| compound | symmetry | case | theory | remark | result |
|---|---|---|---|---|---|
| hydroxylated α-Al2O3(0001), with 15.3 bridging OH per nm² | - | Cl atom (bonded to W; accepting an H bond from O) of intact adsorbed WOCl4, coverage 0.73 per nm² | r²SCAN on r²SCAN+rVV10 geometries | a bond of the surface opens | Bader charge on Cl in the ground state -0.64 e; Cl Bader charge (core-hole state, incl. hole charge) 0.04 e; increase in the adsorbate's Bader electron population with the core hole (an overestimate of the charge transfer) 0.15 |
| hexagonal V₂AlC (vanadium aluminum carbide) | P6₃/mmc | Clᵢ diffusion, at the highest saddle for 3D diffusion, Cl coordinated by 6 V, host C displaced off lattice sites | DFT-r2SCAN | - | q_Bader(Cl) -1.12 e; V_Bader(Cl) 14.0 Å³ |
| clean β-Ga₂O₃(010) surface | - | Cl atom (bonded to 2 Ga of the surface) of reacted SiMe3Cl (split into C3H9Si (on O) and Cl (on Ga)), areal coverage of 0.73 per square nanometer | r²SCAN on r²SCAN+rVV10 geometries | the surface is metastable, as it has a lower form; other products may be lower | Bader charge on Cl in the ground state -0.56 e; Cl Bader charge (core-hole state, incl. hole charge) 0.08 e; increase in the adsorbate's Bader electron population with the core hole (an overestimate of the charge transfer) 0.32 |
| hexagonal Ta₂AlC | P6₃/mmc | Clᵢ diffusion, at the highest saddle for 3D diffusion, Cl coordinated by 3 Ta, host C displaced off lattice sites | DFT-r2SCAN | - | q_Bader(Cl) -1.06 e; V_Bader(Cl) 15.7 Å³ |